{"compound": "Y2AuZn5", "space_group": "Cmcm", "method": "r²SCAN", "unscreened plasma energy of free electrons [eV]": 3.82, "least unscreened plasma energy over polarisations [eV]": 2.60, "lowest plasmon [eV]": 12.60, "plasmonic quality −ε1/ε2 at 633 nm": 0.96, "sunlight absorbed by an opaque piece [%]": 32, "daylight through a 10 nm film [%]": 35}
{"compound": "Y6Al2CO", "space_group": "Fm-3m", "method": "r²SCAN", "unscreened plasma energy of free electrons [eV]": 3.14, "lowest plasmon [eV]": 0.67, "interband onset [eV]": 0.91, "width of clear window above plasmon [eV]": 0.24, "sunlight absorbed by an opaque piece [%]": 51, "daylight through a 10 nm film [%]": 22}
{"compound": "WNiRh2", "space_group": "I4/mmm", "method": "r²SCAN", "unscreened plasma energy of free electrons [eV]": 5.02, "least unscreened plasma energy over polarisations [eV]": 4.78, "sunlight absorbed by an opaque piece [%]": 36, "daylight through a 10 nm film [%]": 12, "width of hyperbolic range [eV]": 0.00, "mean interband ε2 from 800 to 2500 nm": 44}
{"compound": "Na2PdPtIn4", "space_group": "Amm2", "method": "r²SCAN", "unscreened plasma energy of free electrons [eV]": 5.20, "least unscreened plasma energy over polarisations [eV]": 3.79, "lowest plasmon [eV]": 11.26, "plasmonic quality −ε1/ε2 at 633 nm": 0.69, "sunlight absorbed by an opaque piece [%]": 33, "daylight through a 10 nm film [%]": 31}
{"compound": "LuTaB4", "space_group": "Immm", "method": "r²SCAN", "unscreened plasma energy of free electrons [eV]": 4.47, "least unscreened plasma energy over polarisations [eV]": 4.40, "lowest plasmon [eV]": 21.65, "plasmonic quality −ε1/ε2 at 633 nm": 0.04, "sunlight absorbed by an opaque piece [%]": 44, "daylight through a 10 nm film [%]": 25}
{"compound": "LaYRh4Ge4", "space_group": "P4/mmm", "method": "r²SCAN", "unscreened plasma energy of free electrons [eV]": 3.82, "least unscreened plasma energy over polarisations [eV]": 3.28, "lowest plasmon [eV]": 14.36, "sunlight absorbed by an opaque piece [%]": 46, "daylight through a 10 nm film [%]": 31, "width of hyperbolic range [eV]": 0.00}
{"compound": "ordered CaMg1.5Zn0.5", "space_group": "R-3m", "method": "r²SCAN", "unscreened plasma energy of free electrons [eV]": 5.37, "least unscreened plasma energy over polarisations [eV]": 5.26, "lowest plasmon [eV]": 10.45, "plasmonic quality −ε1/ε2 at 633 nm": 2.7, "sunlight absorbed by an opaque piece [%]": 21, "daylight through a 10 nm film [%]": 48}
{"compound": "CuSb2", "space_group": "Pnnm", "method": "r²SCAN", "unscreened plasma energy of free electrons [eV]": 6.16, "least unscreened plasma energy over polarisations [eV]": 5.68, "lowest plasmon [eV]": 15.70, "plasmonic quality −ε1/ε2 at 633 nm": 0.74, "sunlight absorbed by an opaque piece [%]": 27, "daylight through a 10 nm film [%]": 16}